{"formula": "Ce(SO4)(OH)", "sg": "No. 14", "xc": "r2SCAN+U", "Ce local moment [Bohr magnetons]": 0.95}
{"formula": "CrMn2Rh", "sg": "No. 123", "xc": "DFT-r2SCAN", "Cr local moment [Bohr magnetons]": -3.23, "Mn local moment [Bohr magnetons]": 3.76, "Rh local moment [Bohr magnetons]": 0.63}
{"formula": "RbNpSnTe3", "sg": "P21/m", "xc": "r2SCAN+rVV10", "Np local moment [Bohr magnetons]": 3.83}
{"formula": "YFe4Sn6", "sg": "No. 121", "xc": "DFT-r2SCAN", "Y local moment [Bohr magnetons]": -0.06, "Fe local moment [Bohr magnetons]": 2.54}
{"formula": "MnPd9Pt2", "sg": "No. 123", "xc": "DFT-r2SCAN", "Mn local moment [Bohr magnetons]": 4.18, "Pt local moment [Bohr magnetons]": 0.37}
{"formula": "CsUSe2", "sg": "No. 194", "xc": "r2SCAN+rVV10", "U local moment [Bohr magnetons]": 2.66, "Se local moment [Bohr magnetons]": -0.04}
{"formula": "Mn6Zn2CN", "sg": "P4/mmm", "xc": "DFT-r2SCAN", "Zn local moment [Bohr magnetons]": -0.06, "C local moment [Bohr magnetons]": -0.23, "N local moment [Bohr magnetons]": 0.03}
{"formula": "Cs2AgNpI6", "sg": "No. 164", "xc": "r2SCAN+U", "Np local moment [Bohr magnetons]": 3.85}